Simulation summary

compound & symmetry & system & functional & remark & result \\
\hline
orthorhombic Pd4 Si1 & Cmmm & (110) surface plane, Pd termination above Pd and Si & r2SCAN & - & work function 4.6 eV \\
tetragonal ordered Mg$_{0.75}$Cd$_{0.25}$Te & P$\bar{4}$m2 & Li-for-Mg substitution (LiMg), Wyckoff position 2f (0.5, 0.5, 0.25) & r2SCAN+rVV10 with HSE06 band edges & further charges may be stable & unpaired electrons (charge 0) 1; unpaired electrons (charge -1) 0.00 \\
cubic Ba2 Ga1 Nb1 O6 & Fm$\bar{3}$m & W-for-Nb substitution (WNb) & r2SCAN with HSE06 band edges & further charges may be stable & unpaired electrons (charge +1) 0.00; unpaired electrons (charge 0) 1; unpaired electrons (charge -1) 2; unpaired electrons (charge -2) 3 \\
Ba2YInS5 & Cmc21 & (010) surface, ending in S over InS, from the bulk band edges & HSE06 & - & ionization potential 6.7 eV \\
CaV2O6 & C2/m & interstitial V & r2SCAN with HSE06 band edges & - & unpaired electrons (charge +5) 0.00; unpaired electrons (charge +4) 1; unpaired electrons (charge +3) 2; unpaired electrons (charge +2) 3; unpaired electrons (charge +1) 4; unpaired electrons (charge 0) 3 \\
monoclinic Y$_{2}$O$_{3}$ & - & F-for-O substitution (FO), 4i Wyckoff site with reduced coordinates (0.03, 0, 0.66) & r2SCAN with HSE06 band edges & - & zero phonon line (hole capture at charge 0) 5.25 eV; relaxation energy (hole capture at charge 0) 0.86 eV; mean phonon energy (hole capture at charge 0) 58 meV; lower bound on the Huang Rhys factor (hole capture at charge 0) 14.8; classical barrier to nonradiative capture (hole capture at charge 0) 5.59 eV; emission peak if radiative (hole capture at charge 0) 4.39 eV \\
Ni2Te3O8 & C2/c & (110) surface, ending in O over Ni, from the bulk band edges & r2SCAN+U & - & ionization potential 6.3 eV \\
cubic CaF$_{2}$ & - & O–La complex (OF–LaCa) & r2SCAN & the host may rearrange around La_Ca–O_F(-2) & metastable transition level above valence band (-1/-2) 8.10 eV \\
diamond cubic Si & - & O–H complex (O$_\text{i}$–H$_\text{i}$) & HSE06 & - & net spin moment (charge +1) 0 μB; net spin moment (charge -1) 0 μB \\
triclinic Ba1 Co4 O12 Sr3 & P1 & (011) surface plane, BaSr termination above 2 O and, on the other side, 2 Sr termination above 2 O & r2SCAN+U & - & mean surface energy 0.67 J/m²; mean tensile surface stress averaged over directions 1.0 N/m \\
tetragonal Mg1 N2 Ta1 & I4$_{1}$/amd & (001) surface plane, Mg1 N2 Ta1 termination above Mg1 N2 Ta1 & r2SCAN & - & surface energy 1.3 J/m2 \\
trigonal Sc2 Se3 & P$\bar{3}$m1 & - & r2SCAN+rVV10 & - & layer electron affinity 4.89 eV; layer thickness between outermost nuclei 6.22 Å; layer strain when freed 0.0 %; layer spacing in the crystal 9.49 Å; shortest contact between layers 3.96 Å \\
B-Ta2O5 & C2/c & interstitial Zn, in the growth that favours it most & r2SCAN with HSE06 band edges & further charges may be stable & formation energy with Fermi level at valence band top (charge +2) -6.29 eV \\
monoclinic WCdSr₂O₆ & - & (001) face, O termination above 2 Sr, from the bulk band edges & r2SCAN & - & ionization potential 4.6 eV \\
KH2PO4 & Fdd2 & (100) surface, ending in O over HO & r2SCAN & - & filled surface states above valence top 0.44 eV; empty surface states below conduction bottom 0.25 eV; tensile surface stress averaged over directions 0.2 N/m \\
β-Si$_{3}$N$_{4}$ & P6$_{3}$/m & Si–Si complex (SiN–SiN) & HSE06 & Si_N–Si_N(-4) may not be converged; some electrons of Si_N–Si_N(-4) may be the host's own; shallow levels aren't counted & lowest stable charge -4 e \\
tetragonal H4 K2 Mg1 & I4/mmm & - & r2SCAN with HSE06 band edges & - & p type limit above valence band 1.99 eV; n type limit below conduction band 0.32 eV \\
monoclinic C$_{8}$H$_{4}$F$_{3}$N & P2$_{1}$/c & O-for-F substitution (OF), Wyck. 4e, frac. coords [0.44, 0.51, 0.36] & r2SCAN+rVV10 with HSE06 band edges & - & unpaired electrons (charge +1) 0.00; unpaired electrons (charge 0) 1; unpaired electrons (charge -1) 0.00 \\
orthorhombic C2 Si1 Ti4 & Cmcm & (001) surface plane, TiSi termination above Ti & r2SCAN & - & work function 4.1 eV \\
tetragonal Nd1 Sb1 Sc1 & I4/mmm & (101) surface plane, Sb termination above Sc and, on the other side, Nd termination above Sc & r2SCAN+rVV10 & - & mean surface energy 1.31 J/m²; mean tensile surface stress averaged over directions 1.3 N/m \\
cubic Mo1 Zn6 & Fm$\bar{3}$m & (110) surface plane, 4 Zn termination above MoZn$_{2}$ and, on the other side, MoZn$_{2}$ termination above 4 Zn & r2SCAN & - & mean surface energy 1.58 J/m²; mean tensile surface stress averaged over directions 0.5 N/m \\
cubic Ga1 P1 & F$\bar{4}$3m & N hopping between interstitial positions, zinc-blende, q=-1 & HSE06 & - & migration barrier (in all three dimensions) 2.06 eV \\
spinel Mg$_{2}$GeO$_{4}$ & - & interstitial Ge (Ge$_\text{i}$) & r2SCAN with HSE06 band edges & further charges may be stable & unpaired electrons (charge +4) 0.00; unpaired electrons (charge +2) 0.00; unpaired electrons (charge +1) 1; unpaired electrons (charge 0) 0.00 \\
cubic C & Fd$\bar{3}$m & interstitial O atom (O$_\text{i}$), in the growth environment that most promotes this defect & r2SCAN with HSE06 band edges & further charges may be stable & formation energy with Fermi level at valence band top (charge 0) 9.50 eV \\